Simulation summary

With one-shot HSE06 on r2SCAN+rVV10 orbitals and geometries, we obtain for a substrate-free ultrathin film of anatase-type TiO2 (parent space group I41/amd, (110) orientation, 4 cation layers) (bare) (remark: not checked against measurements; the k-mesh can miss a band edge) an ionization energy averaged over both surfaces of 8.22 eV.
With rev-vdW-DF2, we obtain for the Mo(CH2CHCHCH2)2 + O → Mo(CH2CHCHCH2)(CH2CHCCH2) + OH reaction with all species adsorbed on Mo(110) (remark: this method puts whole depositions too far uphill) a reaction energy with each species adsorbed separately of 0.79 eV.
With rev-vdW-DF2//r2SCAN+rVV10, we obtain for the reaction HCl(g) → HCl(surface, split or whole) on α-cristobalite SiO2(101) with 4.9 single silanols per nm², after adsorbing 3.7 HCl per nm² (1.63 nm² cell) (remark: not checked against measurements) a mean ΔE_rxn from zero up to this coverage of -0.49 eV and an average reaction energy from 2.5 per nm² to this coverage of -0.48 eV.
Calculations on an O vacancy (charge +1; the missing O was bonded to 1 In, 1 Ga and 1 Zn; nearest metals Ga at 1.7 Å, Zn at 2.1 Å, In at 2.2 Å, Zn at 2.8 Å and Zn at 3.0 Å) in InGaZnO4 in the amorphous phase with r2SCAN meta-GGA (remark: not checked against measurements; a learned potential made the glass; this form is never the stable one in HSE06) yield a standard deviation of the full EPR spectrum due to In, Ga and H hyperfine splittings of 74.2 mT, a residual In, Ga and H hyperfine-induced ESR width without the dominant nucleus (SD of the full spectrum about its centre) of 35.8 mT and a spin-density participation ratio normalised to a cell of about 170 atoms of 0.047.